Crystal	Space group	Case	Method	Remark	Result	experimental value
Pt<sub>3</sub>Ga<sub>3</sub>BC	Amm2, #38	-	PET-OMat-S (machine-learned potential)	without LO-TO splitting	highest phonon wavenumber at q = 0 (without LO–TO splitting) 532 cm-1	-
tin silicide SnSi<sub>5</sub>	P3m1, #156	-	GGA-PBE	-	bulk modulus B<sub>0</sub> 74 GPa	-
zirconium sulfide ZrS<sub>2</sub>	-	2D slab, lattice fixed to that of TaS<sub>2</sub>	GGA-PBE	-	N(E) within ~0.2 eV of E<sub>F</sub> 0.137 states/eV per atom	-
ordered In<sub>0.5</sub>Al<sub>0.5</sub>N	P3m1, #156	+0.75% axial strain in the [1-100] direction	GGA-PBEsol	-	length of lattice vector a 3.321 Å; lattice parameter c 5.434 Å; density ρ 5.462 g cm⁻³; mean nearest-neighbour distance 1.953 Å; minimum first-shell coordination distance d<sub>min</sub> of Al 1.868 Å; longest Al–neighbour distance in the first coordination sphere 1.993 Å	-
MoSeTe	-	2D slab, +2.4% in-plane uniaxial strain perpendicular to the shortest lattice vector	GGA-PBE	-	electron affinity (EA) 4.0 eV	-
Rh-Co compound RhCo<sub>11</sub>	Pmm2, #25	(100) plane strained biaxially by +4.5%	GGA-PBEsol	-	longest Rh–neighbour distance in the first coordination sphere 2.605 Å; ε<sub>⊥</sub> (normal to the (100) plane) -2.926 %	-
HfSnGe<sub>2</sub>O<sub>8</sub>	Cm, #8	-	GGA-PBE	doubtful	harmonic mean of the directional hole effective masses 5.061 m₀	-
neodymium lanthanum telluride NdLaTe<sub>6</sub>	-	2D slab	GGA-PBEsol	-	largest on-site spin moment 3.163 Bohr magnetons	-
CsO<sub>3</sub>Cl	Pnma, #62	(001) plane strained biaxially by +3.6%	r²SCAN	-	length of lattice vector a 14.54 Å; lattice parameter b 6.231 Å; lattice parameter c 5.011 Å; density ρ 3.164 g cm⁻³; mean nearest-neighbour distance 1.820 Å; minimum first-shell coordination distance d<sub>min</sub> of Cs 3.145 Å	unstrained CsO3Cl (R3m): density 3.57 g/cm³
gallium telluride GaTe	-	2D slab	r²SCAN	-	theoretical energy gap 1.8 eV	-
BiSbS<sub>3</sub>	C2/m, #12	lattice fixed to that of BiSbSe<sub>3</sub>	rVV10	doubtful	harmonic mean of the directional hole effective masses 2.266 m₀	-
HfTiGe<sub>2</sub>Si<sub>2</sub>	F222, #22	-2% axial strain in the [100] direction	GGA-PBEsol	doubtful	E(ε) − E(0) 5.065 meV atom⁻¹	-